{"compound": "MoGe2", "space_group": "P6_222", "system": "+0.75% biaxial strain in the (0001) plane", "method": "PET-OMAD-S (machine-learned potential)", "E_strain [meV/atom]": 1.522, "mean in-plane stress (negative in compression) [GPa]": 2.165}
{"compound": "TiMoSi2C4", "space_group": "P3m1", "method": "r2SCAN meta-GGA", "lattice parameter a [Å]": 3.164, "lattice parameter c [Å]": 10.79, "density [g/cc]": 4.404, "mean nearest-neighbor separation [Å]": 1.927}
{"compound": "2H-YCuO2", "space_group": "P63/mmc", "system": "+1.2% biaxial strain in the (10-10) plane", "method": "GGA-PBEsol", "E_strain [meV/atom]": 3.064, "mean in-plane stress (negative in compression) [GPa]": 3.043}
{"compound": "TiAuAg", "space_group": "I4mm", "method": "GGA-PBEsol", "magnetic moment per atom [μB per atom]": 0.13}
{"compound": "CsBrF2", "space_group": "P6_3/mmc", "method": "GGA-PBEsol", "static dielectric constant": 5.6}
{"compound": "Ba2Zn7Al", "space_group": "P-4m2", "method": "DFT-LDA", "near-Fermi-level density of states (DOS, window half-width ≈ 0.2 eV) [states/eV per atom]": 0.641}
{"compound": "ScHfCu4Ga2", "space_group": "P4/mmm", "method": "MACE-MPA-0 (machine-learned potential)", "G_VRH [GPa]": 26.81, "E_Hill [GPa]": 73.65, "elastic tensor component C11 [GPa]": 143.3, "elastic tensor component C12 [GPa]": 48.52, "elastic tensor component C13 [GPa]": 92.14, "elastic tensor component C33 [GPa]": 136.3}
{"compound": "BaSr2Ca3", "space_group": "P4/mmm", "system": "+2% biaxial strain in the (100) plane", "method": "HSE06 hybrid DFT", "volume per atom [Å^3/atom]": 52.4}
{"compound": "Ni2CoSn", "space_group": "F-43m", "method": "r2SCAN meta-GGA", "magnetic moment per atom [μB per atom]": 0.54}
{"compound": "Cd2SSe", "space_group": "P3m1", "method": "r2SCAN meta-GGA", "elastic tensor component C33 [GPa]": 88.08, "elastic tensor component C44 [GPa]": 13.30, "Voigt-Reuss-Hill Poisson ratio ν_VRH": 0.372, "polycrystalline longitudinal sound velocity [km/s]": 3.870, "speed of sound (shear waves, polycrystal) [km/s]": 1.746, "Debye temperature from elastic constants [K]": 195.0}
{"compound": "BaMoSe3", "space_group": "Pm-3m", "method": "WC", "calculated VBM–CBM gap [eV]": 0.00}
{"compound": "Sr2Pd3CuBi4", "space_group": "P-4m2", "method": "MS-B86bl", "remark": "doubtful: it includes the strain energy of another functional's geometry", "E_f [eV atom⁻¹]": -0.55}
{"compound": "PtCo2CuRuAl5", "space_group": "Cm", "system": "+1.5% uniaxial strain along [010]", "method": "r2SCAN meta-GGA", "near-Fermi-level density of states (DOS, window half-width ≈ 0.2 eV) [states/eV per atom]": 0.574, "E_strain [meV/atom]": 2.051, "uniaxial stress (+ tensile, − compressive) [GPa]": 3.214}
{"compound": "AuCo2InSn4", "space_group": "P-3m1", "method": "GGA-PBEsol", "E_f [eV atom⁻¹]": -0.11}
{"compound": "TiMoNi2Al4", "space_group": "Pmm2", "method": "GGA-PBEsol", "volume per atom [Å^3/atom]": 13.7}
{"compound": "Ca2TiBiSe6", "space_group": "R-3", "method": "HSE06 hybrid DFT", "remark": "doubtful: the average over energy may be far from the value at the Fermi level itself, and can even change the other way", "near-Fermi-level density of states (DOS, window half-width ≈ 0.2 eV) [states/eV per atom]": 0.482}
{"compound": "Ca2N", "space_group": "R-3m", "method": "r2SCAN+D3(BJ)", "softest optical mode frequency at q = 0 (negative if unstable) [cm-1]": 175.5}
{"compound": "Zr2N2Te", "space_group": "P-3m1", "system": "+1.5% uniaxial strain along [11-20]", "method": "r2SCAN meta-GGA", "near-Fermi-level density of states (DOS, window half-width ≈ 0.2 eV) [states/eV per atom]": 0.105, "E_strain [meV/atom]": 1.980, "uniaxial stress (+ tensile, − compressive) [GPa]": 2.579}
{"compound": "V4Fe2NiPtSn4", "space_group": "I-4", "method": "r2SCAN meta-GGA", "direction-averaged hole mass m_h (harmonic mean) [m0]": 1.240, "G_VRH [GPa]": 52.21, "E_Hill [GPa]": 141.3, "elastic tensor component C11 [GPa]": 254.6, "elastic tensor component C12 [GPa]": 114.1}
{"compound": "Cs4SrCaMg2Bi4", "space_group": "Ama2", "method": "GGA-PBEsol", "total-energy difference E − E(ordered I-42m) [meV/atom]": 7.295}
{"compound": "α-PbO2-type SnO2", "space_group": "Pbcn", "system": "-4.5% biaxial strain in the (100) plane", "method": "r2SCAN meta-GGA", "E_onset (α = 10 μm⁻¹) [eV]": 4.388, "reflectance at 589 nm [%]": 11.82, "n at 589 nm": 2.048, "extinction coefficient κ (λ = 589 nm)": 0.000, "n at 193 nm": 2.234, "extinction coefficient κ (λ = 193 nm)": 0.490, "lab value": "unstrained SnO2 (P42/mnm): refractive index = 2 (mean index)"}
{"compound": "InAlAsSb", "space_group": "P2_1/m", "method": "DFT-LDA", "near-Fermi-level density of states (DOS, window half-width ≈ 0.2 eV) [states/eV per atom]": 0.369}
{"compound": "Sc2Cu6Ge", "space_group": "C2/m", "system": "at 9 GPa", "method": "r2SCAN meta-GGA", "near-Fermi-level density of states (DOS, window half-width ≈ 0.2 eV) [states/eV per atom]": 0.468}
{"compound": "ZnNiO2", "space_group": "Pmmm", "method": "LDA+U", "remark": "doubtful", "direction-averaged hole mass m_h (harmonic mean) [m0]": 0.885}
{"compound": "Ga2Al2NAs3", "space_group": "P-4m2", "method": "r2SCAN50", "calculated VBM–CBM gap [eV]": 3.47}
{"compound": "Ti3S2Te4", "space_group": "P3m1", "method": "r2SCAN+D3(BJ)", "volume per atom [Å^3/atom]": 24.5}
{"compound": "Mg2Sn2HgTe5", "space_group": "Cm", "method": "r2SCAN meta-GGA", "E_f [eV atom⁻¹]": -0.49}
{"compound": "UPt4Sn", "space_group": "F-43m", "method": "r2SCAN meta-GGA", "magnetic moment per atom [μB per atom]": 0.39}
{"compound": "rutile VO2", "space_group": "P42/mnm", "system": "+4.5% shear strain between [001] and [100]", "method": "DFT-LDA", "magnetic moment per atom [μB per atom]": 0.33}
{"compound": "NaAg3HfTe4", "space_group": "P-43m", "system": "+0.8% uniaxial strain along [001]", "method": "AK13", "calculated minimum direct energy gap [eV]": 2.592}
{"compound": "HgZn4S2Te3", "space_group": "Cm", "system": "-1.5% biaxial strain in the (001) plane", "method": "GGA-PBEsol", "conduction-band effective mass [m0]": 0.08}
{"compound": "AgBC4PN3", "space_group": "R3m", "system": "+2.4% uniaxial strain along [11-20], other dimensions held", "method": "r2SCAN meta-GGA", "E_strain [meV/atom]": 1.054, "uniaxial stress (+ tensile, − compressive) [GPa]": 0.936}